First-principles data

| Compound | Symmetry | System | Theory | Remark | Result |
|---|---|---|---|---|---|
| In$_5$AlP$_6$ | #146 | - | PBEsol | - | transverse sound velocity v$_t$ of the polycrystalline aggregate 2.742 km/s; Θ$_D$ (elastic) 313.9 K |
| Ac2SH4 | R-3m | - | LDA | - | direction-averaged hole mass m$_h$ (harmonic mean) 0.353 m0; G$_{Hill}$ 40.98 GPa; Hill-averaged Young's modulus 103.8 GPa; elastic stiffness constant C$_{11}$ 151.6 GPa; elastic stiffness constant C$_{12}$ 49.30 GPa |
| scandium orthovanadate | #13 | -2.4% uniaxial strain along [010] | r2SCAN | - | maximum distance from Sc to its first-shell neighbors 2.323 Å; mean lateral strain ε$_{lat}$ 0.505 % |
| TaCr$_7$ | #139 | - | r2SCAN | doubtful: a missing or small moment may come from starting with too little spin, or none | formation enthalpy 0.3 eV/atom |